DFT-PBE predicts that wurtzite indium arsenide has a density of 5.316 g/cm³, a mean distance to the nearest neighbour of 2.678 Å, a lattice constant a of 4.368 Å, a lattice constant c of 7.174 Å and a mean distance from the In site to its 4 nearest neighbours of 2.680 Å. Experimentally, InAs (P63mc) has a = 4.274 Å (wurtzite). Experimentally, InAs (cubic, F-43m) has a density of 5.667 g/cm³ (300 K).
DFT-PBEsol predicts that CuCdO2 [P4/nmm] has a density of 6.326 g/cm³, a mean distance to the nearest neighbour of 2.082 Å, a lattice constant a of 3.976 Å, a lattice constant c of 6.907 Å and a mean distance from the Cd site to its 4 nearest neighbours of 2.172 Å.
DFT-PBEsol predicts that monoclinic TaCrP8 [C2] has a density of 5.047 g/cm³, a mean distance to the nearest neighbour of 2.236 Å, a lattice constant a of 5.274 Å, a lattice constant b of 11.03 Å, a lattice constant c of 5.813 Å and a β of the conventional cell of 110.6 °.
DFT-PBEsol gives hexagonal tin dioxide (SnO2) [P6422] a density of 3.680 g/cm³, a mean distance to the nearest neighbour of 1.934 Å, a lattice constant a of 5.980 Å, a lattice constant c of 6.588 Å and a mean distance from the Sn site to its 4 nearest neighbours of 1.934 Å. As measured, SnO2 (cassiterite, P42/mnm) has a density of 7 g/cm³ (synthetic).
DFT-PBEsol predicts that rhombohedral HfWCSi [R3m] has a density of 11.94 g/cm³, a mean distance to the nearest neighbour of 2.278 Å, a lattice constant a of 3.191 Å, a lattice constant c of 19.03 Å and a mean distance from the W site to its 3 nearest neighbours of 2.134 Å.
DFT-PBEsol predicts that trigonal Ga6SbAs5 [P3m1] has a density of 5.343 g/cm³, a mean distance to the nearest neighbour of 2.471 Å, a lattice constant a of 4.047 Å, a lattice constant c of 20.04 Å and a mean distance from the Sb site to its 4 nearest neighbours of 2.589 Å.
DFT-PBE predicts that monoclinic LaAlTa2S8 [Cm] has a density of 4.494 g/cm³, a mean distance to the nearest neighbour of 2.342 Å, a lattice constant a of 18.32 Å, a lattice constant b of 4.783 Å, a lattice constant c of 6.670 Å and a β of the conventional cell of 97.48 °.
DFT-PBE predicts that cubic LaLu3S4 [Pm-3m] has a density of 7.762 g/cm³, a mean distance to the nearest neighbour of 2.767 Å, a lattice constant a of 5.534 Å and a mean distance from the La site to its 6 nearest neighbours of 2.767 Å.
DFT-PBE predicts that orthorhombic ordered SrZr0.5Ti0.5O3 [Pmna] has a density of 5.154 g/cm³, a mean distance to the nearest neighbour of 2.119 Å, a lattice constant a of 5.730 Å, a lattice constant b of 8.032 Å, a lattice constant c of 5.744 Å and a mean distance from the Ti site to its 6 nearest neighbours of 2.011 Å.
rev-vdW-DF2 gives hexagonal B2NSb [P-6m2] a density of 4.198 g/cm³, a mean distance to the nearest neighbour of 1.933 Å, a lattice constant a of 3.348 Å and a mean distance from the Sb site to its 3 nearest neighbours of 1.933 Å.
DFT-PBEsol gives cubic Ta3SiC4 [P-43m] a density of 9.888 g/cm³, a mean distance to the nearest neighbour of 1.975 Å, a lattice constant a of 4.702 Å and a mean distance from the Ta site to its 4 nearest neighbours of 2.081 Å.
DFT-PBEsol predicts that cubic rubidium aluminate (RbAlO2) [Fd-3m] (+0.8% biaxial strain in the (001) plane) has a density of 3.670 g/cm³, a mean distance to the nearest neighbour of 2.135 Å, a shortest distance from Rb to its first shell of neighbours of 3.309 Å, a longest distance from Rb to its first shell of neighbours of 3.489 Å and a strain normal to the (001) plane of -1.135 %.
rev-vdW-DF2 predicts that tetragonal lithium aluminate (LiAlO2) [P4mm] has a density of 2.117 g/cm³, a mean distance to the nearest neighbour of 1.833 Å, a lattice constant a of 3.663 Å, a lattice constant c of 3.854 Å and a mean distance from the Al site to its 4 nearest neighbours of 1.832 Å. When LiAlO2 (γ, P41212) is measured, the density is 2.55 g/cm³.
DFT-PBEsol predicts that tetragonal SrPbHf2O6 [P4/mmm] has a density of 9.002 g/cm³, a mean distance to the nearest neighbour of 2.216 Å, a lattice constant a of 4.100 Å, a lattice constant c of 8.205 Å and a mean distance from the Hf site to its 6 nearest neighbours of 2.051 Å.
DFT-PBEsol predicts that tetragonal ordered Mg0.5Cd0.5Te [P-4m2] has a density of 4.821 g/cm³, a mean distance to the nearest neighbour of 2.792 Å, a lattice constant a of 4.580 Å, a lattice constant c of 6.435 Å and a shortest distance from Cd to another atom of 2.812 Å.
r2SCAN+D3(BJ) predicts that hexagonal magnesium silicon nitride (MgSiN2) [P-6m2] has a density of 2.617 g/cm³, a mean distance to the nearest neighbour of 1.848 Å, a lattice constant a of 3.201 Å, a lattice constant c of 5.749 Å and a mean distance from the Mg site to its 3 nearest neighbours of 1.848 Å. In the lab, MgSiN2 (Pna21) shows a density of 3.12 g/cm³ (X-ray density, X-ray powder diffraction).
PBE+D3(BJ) predicts that γ-copper(I) bromide (started as I-4m2) has a density of 5.283 g/cm³, a mean distance to the nearest neighbour of 2.447 Å, a lattice constant a of 5.650 Å and a shortest distance from Cu to another atom of 2.447 Å. When it is measured, the density is 5.17 g/cm³ (zincblende) and a = 5.69 Å (γ, cubic).
DFT (LDA) predicts that hexagonal potassium selenide (K2Se) [P63/mmc] has a density of 3.049 g/cm³, a mean distance to the nearest neighbour of 3.212 Å, a lattice constant a of 5.320 Å, a lattice constant c of 6.985 Å and a mean distance from the Se site to its 3 nearest neighbours of 3.071 Å. In experiments on K2Se (Fm-3m), the density is 2.29 g/cm³.
DFT-PBEsol gives orthorhombic aluminum tantalate (AlTaO4) [Cmc21] a density of 6.342 g/cm³, a mean distance to the nearest neighbour of 1.841 Å, a lattice constant a of 3.625 Å, a lattice constant b of 15.95 Å, a lattice constant c of 4.927 Å and a mean distance from the Al site to its 7 nearest neighbours of 2.216 Å. In experiments on AlTaO4 (alumotantite, Pbcn), the density is 7.47 g/cm³.
PBE+D3(BJ) predicts that trigonal ZrHf2S4Se2 [P3m1] has a density of 6.021 g/cm³, a mean distance to the nearest neighbour of 2.574 Å, a lattice constant a of 3.650 Å, a lattice constant c of 17.55 Å and a mean distance from the Hf site to its 6 nearest neighbours of 2.577 Å.
DFT-PBEsol predicts that cubic NaIn3 [Pm-3m] has a density of 6.168 g/cm³, a mean distance to the nearest neighbour of 3.270 Å, a lattice constant a of 4.625 Å and a mean distance from the In site to its 12 nearest neighbours of 3.270 Å.
DFT-PBEsol gives orthorhombic MnGe2 [Fmmm] (remark: not the ground state) a density of 7.841 g/cm³, a mean distance to the nearest neighbour of 2.513 Å, a lattice constant a of 4.948 Å, a lattice constant b of 8.269 Å, a lattice constant c of 8.291 Å and a mean distance from the Mn site to its 10 nearest neighbours of 2.521 Å.
DFT-PBEsol predicts that NbP [P-6m2] has a density of 6.598 g/cm³, a mean distance to the nearest neighbour of 2.524 Å, a lattice constant a of 3.292 Å, a lattice constant c of 3.321 Å and a mean distance from the P site to its 6 nearest neighbours of 2.524 Å. As measured, NbP (tetragonal, I41md) has a density of 6.5 g/cm³ (298 K).
DFT-PBE gives rhombohedral ordered Cs0.5Na0.5Cl [R-3m] a density of 2.902 g/cm³, a mean distance to the nearest neighbour of 3.093 Å, a lattice constant a of 4.446 Å, a lattice constant c of 22.74 Å and a mean distance from the Cs site to its 6 nearest neighbours of 3.429 Å.
DFT (r2SCAN) predicts that rock-salt hafnium nitride has a density of 13.93 g/cm³, a mean distance to the nearest neighbour of 2.256 Å, a lattice constant a of 4.511 Å and a mean distance from the N site to its 6 nearest neighbours of 2.256 Å. Experimentally, it has a density of 14 g/cm³ (theoretical density) and a = 4.54 Å (rock-salt).
PBE+D3(BJ) predicts that Hf3Se2Te4 [P3m1] has a density of 8.176 g/cm³, a mean distance to the nearest neighbour of 2.779 Å, a lattice constant a of 3.816 Å, a lattice constant c of 19.39 Å and a mean distance from the Hf site to its 6 nearest neighbours of 2.803 Å.
DFT (r2SCAN) predicts that tetragonal Ag2ZnGeS4 [I-42m] has a density of 4.672 g/cm³, a mean distance to the nearest neighbour of 2.330 Å, a lattice constant a of 5.322 Å, a lattice constant c of 12.10 Å and a mean distance from the Ge site to its 4 nearest neighbours of 2.240 Å. As measured, Ag2ZnGeS4 (I-42m) has a = 5.746, c = 10.332 Å (Cu2FeSnS4 type, powder XRD). As measured, Ag2ZnGeS4 (tetragonal) has a density of 4.6799 g/cm³ (calculated from X-ray lattice parameters).
DFT (r2SCAN) predicts that cubic Ca6BiSbN2 [Fm-3m] has a density of 4.319 g/cm³, a mean distance to the nearest neighbour of 2.634 Å, a lattice constant a of 9.732 Å and a mean distance from the Sb site to its 12 nearest neighbours of 3.441 Å.
DFT-PBE predicts that cubic thallium iodide (TlI) [Fm-3m] (-0.5% biaxial strain in the (001) plane) has a density of 6.134 g/cm³, a mean distance to the nearest neighbour of 3.545 Å, a shortest distance from Tl to its first shell of neighbours of 3.545 Å, a longest distance from Tl to its first shell of neighbours of 3.568 Å and a strain normal to the (001) plane of 0.136 %. In the lab, unstrained TlI (β) shows a density of 7.3 g/cm³.
DFT (LDA) gives PbC [P-6m2] a density of 11.16 g/cm³, a mean distance to the nearest neighbour of 2.544 Å, a lattice constant a of 3.448 Å, a lattice constant c of 3.168 Å and a shortest distance from Pb to another atom of 2.544 Å.
DFT-PBE predicts that rhombohedral CoAl2B6 [R-3m] (remark: not the ground state) has a density of 3.954 g/cm³, a mean distance to the nearest neighbour of 1.929 Å, a lattice constant a of 5.177 Å, a lattice constant c of 9.647 Å and a mean distance from the Co site to its 12 nearest neighbours of 2.357 Å.
DFT-PBE predicts that CuPt-ordered In0.5Ga0.5As [R3m] has a density of 5.208 g/cm³, a mean distance to the nearest neighbour of 2.537 Å, a lattice constant a of 4.220 Å, a lattice constant c of 20.74 Å and a shortest distance from Ga to another atom of 2.483 Å.